Calculated properties

largely disordered Zr3Cd on amorphous ZrO2 with 7 O/nm² between them / r²SCAN with HSE06 band edges (remark: a learned potential made the glass; doubtful) / Schottky barrier height for holes 4.197 eV
BeO–GaAs interface / r²SCAN with hybrid band edges (remark: a learned potential made the glass; this method failed its lab check) / conduction band offset (BeO relative to GaAs) 3.435 eV / valence band offset (hole barrier) 3.668 eV
monolayer PbI2 on CoSi2(111) / r²SCAN+rVV10 with HSE06 band edges (remark: this method failed a lab check: a barrier's change between two contacts, against spectra) / Schottky barrier height for holes 1.875 eV
Pnna GeAsSe(001) on R-3m KPrO2(10-14) / r²SCAN+rVV10 / work of separation (WoS) 0.36 J/m^2 / minimum distance across the interface d_min 3.26 angstrom / interfacial dipole shift 0.72 eV
largely disordered HfLa gate electrode on ZrO2 / r²SCAN (remark: a learned potential made the glass; this method failed its lab check) / EWF 3.477 eV
Al0.8Zn0.2O1.4–4H-SiC interface / r²SCAN with hybrid band edges (remark: a learned potential made the glass) / valence band offset (hole barrier) 3.062 eV
TiB on top of β-Ga2O3(100) / r²SCAN / interface energy per unit area -0.93 J/m^2
ZrB2 on O-terminated diamond(110) / r²SCAN with HSE06 band edges (remark: this method failed its lab check) / Schottky barrier height for electrons 2.99 eV / Schottky barrier height for holes 2.31 eV
B0.6Ga0.4O1.5–GaP interface / r²SCAN with hybrid band edges (remark: a learned potential made the glass; this method failed its lab check) / conduction band offset (B0.6Ga0.4O1.5 relative to GaP) 1.492 eV / valence band offset (hole barrier) 3.618 eV
P4/mmm TiAlN2(001) [rock salt (100)] on F-43m InSb(100) / r²SCAN+rVV10 / minimum distance across the interface d_min 2.79 angstrom / interfacial dipole shift -2.48 eV
W(110) on Sr-ended SrSnO3(010) (orthorhombic perovskite structure) / r²SCAN+rVV10 with HSE06 band edges / Schottky barrier height for electrons -0.25 eV
bilayer with SnS2 on top of BiOI / r²SCAN+rVV10 / adhesion energy 11.58 meV Å⁻² / interlayer distance d 3.646 angstrom / dipole-induced potential step at the interface 0.047 eV
CdSnAs2 (cadmium tin diarsenide) (No. 122) / dielectric-dependent hybrid r²SCAN / theoretical band gap E_g with spin–orbit coupling (SOC) 0.21 eV [measured: band gap = 0.26 eV (chalcopyrite, 298 K)]
Si0.5Ge0.5/Si0.96875Ge0.03125 on Si0.5Ge0.5(001) / HSE06+SOC / conduction band offset of Si0.96875Ge0.03125 with respect to Si0.5Ge0.5 -0.418 eV / valence band offset of Si0.5Ge0.5 with respect to Si0.96875Ge0.03125 0.251 eV / theoretical energy gap of Si0.5Ge0.5 0.968 eV / theoretical energy gap of Si0.96875Ge0.03125 0.801 eV
B0.8La0.2O1.5–GaN interface / r²SCAN with hybrid band edges (remark: a learned potential made the glass; this method failed a lab check: barrier for electrons) / conduction band offset (B0.8La0.2O1.5 relative to GaN) 3.482 eV
AuGa2 on AlSb(001) / r²SCAN / interface energy per unit area 0.45 J/m^2
orthorhombic SrZrO3(010) on an orthorhombic perovskite SrRuO3(010) substrate / r²SCAN+rVV10 (remark: it rests on a soft mode; an idealized interface; this method failed its lab check) / static (relaxed-ion) inverse interfacial capacitance 0.7 m²/F / ΔEOT in the static (relaxed-ion) limit 0.3 angstrom
Sb3Hf gate electrode on HfO2 / r²SCAN (remark: a learned potential made the glass; this method failed a lab check: effective work function on HfO₂) / EWF 4.189 eV
monolayer α-In2Se3 (octahedral In down) on Os(10-10) / r²SCAN+rVV10 (remark: the sheet didn't stay whole) / unrelaxed work of adhesion 3.896 J/m^2 / monolayer–substrate separation 1.926 angstrom / contact work function 5.197 eV / ΔE_vac on adding the sheet -0.850 eV
tetragonal Si3Ge(110) [diamond structure (100)] on a tetragonal ThOS(001) substrate / r²SCAN+rVV10 / work of separation (WoS) 1.23 J/m^2 / minimum distance across the interface d_min 2.33 angstrom / interfacial dipole shift 0.01 eV
cubic KBr(100) on an orthorhombic BaSiO3(001) substrate / r²SCAN+rVV10 / work of separation (WoS) 0.30 J/m^2 / minimum distance across the interface d_min 2.71 angstrom / interfacial dipole shift 0.35 eV
Ge/Al0.625Ga0.375As0.6875P0.3125 on Ge(110) / HSE06+SOC (remark: this method failed a lab check: barrier for electrons) / conduction band offset of Al0.625Ga0.375As0.6875P0.3125 with respect to Ge 0.163 eV
P6/mmm TaB2(10-11) on P3121 BaZnO2(10-10) / r²SCAN+rVV10 / minimum distance across the interface d_min 1.43 angstrom / interfacial dipole shift 0.64 eV
ScNiSi on top of In2AsP(001) / r²SCAN / interface energy per unit area 0.02 J/m^2